[HSE] wurtzite CdS, As atom occupying a S lattice site: nearest-neighbour As–Cd distance, charge state 0 = 2.57 angstrom, arsenic displacement from the lattice site in the 0 charge state = 0.07 angstrom